When Hf₂Cd (I4/mmm) is calculated with DFT (r2SCAN), the electronic density of states at the Fermi level N(E_F) is 0.54 per eV per atom.